{"compound": "CsTaOCl4", "space_group": "C2", "method": "HSE06", "calculated minimum vertical gap between the valence and conduction bands [eV]": 4.39, "calculated E_g^SOC [eV]": 4.20, "calculated smallest same-k valence-to-conduction gap with SOC [eV]": 4.31}
{"compound": "NaCuIn2S4", "space_group": "I-4", "method": "HSE06", "calculated minimum vertical gap between the valence and conduction bands [eV]": 1.76, "calculated E_g^SOC [eV]": 1.75}
{"compound": "PuNpS3", "space_group": "Pnma", "method": "HSE06", "calculated minimum vertical gap between the valence and conduction bands [eV]": 0.20}
{"compound": "AlGaTl2S4", "space_group": "I-4", "method": "HSE06", "calculated minimum vertical gap between the valence and conduction bands [eV]": 3.20, "calculated E_g^SOC [eV]": 2.44, "calculated smallest same-k valence-to-conduction gap with SOC [eV]": 2.79}
{"compound": "MoSn3F9", "space_group": "Cc", "method": "HSE06", "calculated minimum vertical gap between the valence and conduction bands [eV]": 3.17}
{"compound": "Ta3I7", "space_group": "Cmce", "method": "r2SCAN+rVV10", "calculated minimum vertical gap between the valence and conduction bands [eV]": 0.96, "calculated E_g^SOC [eV]": 0.90}
{"compound": "NiCeH4", "space_group": "P21/m", "method": "HSE06", "calculated minimum vertical gap between the valence and conduction bands [eV]": 0.86}
{"compound": "Li3Y3MnS8", "space_group": "R-3m", "method": "HSE06", "calculated minimum vertical gap between the valence and conduction bands [eV]": 1.44}
{"compound": "MoSrF6", "space_group": "P312", "method": "HSE06", "calculated minimum vertical gap between the valence and conduction bands [eV]": 2.29}
{"compound": "AmV2P4O14", "space_group": "P-1", "method": "HSE06", "calculated minimum vertical gap between the valence and conduction bands [eV]": 0.20}
{"compound": "BaSc2Se4O12", "space_group": "P-1", "method": "GW (G0W0@r2SCAN)", "calculated minimum vertical gap between the valence and conduction bands [eV]": 6.87, "quasiparticle renormalization factor Z at the VBM": 0.78, "QP renormalization factor Z_CBM": 0.81, "calculated E_g^SOC [eV]": 6.86, "calculated smallest same-k valence-to-conduction gap with SOC [eV]": 6.86}
{"compound": "HfGe2F8", "space_group": "C2/m", "method": "r2SCAN+rVV10", "calculated minimum vertical gap between the valence and conduction bands [eV]": 5.29, "calculated E_g^SOC [eV]": 5.17}